Crystal	Space group	Method	Calculated Eg (direct) [eV]
MgZn₂Te₃	Cc, No. 9	DFT-HSE06	2.52